Computed values

Calculations on gaseous GaMe2(OAc) (name: (acetato)dimethylgallium) with G0W0@ωB97X-D3(BJ)//ωB97X-D3(BJ) (remark: not checked against measurements) yield a binding energy of occupied level 8 (counted from the highest, with levels of like energy grouped) of 16.2 eV, a binding energy of occupied level 9 (counted from the highest, with levels of like energy grouped) of 16.5 eV, a binding energy of occupied level 10 (counted from the highest, with levels of like energy grouped) of 18.6 eV, a binding energy of occupied level 11 (counted from the highest, with levels of like energy grouped) of 21.8 eV, a binding energy of occupied level 12 (counted from the highest, with levels of like energy grouped) of 22.1 eV and a binding energy of occupied level 13 (counted from the highest, with levels of like energy grouped) of 24.4 eV.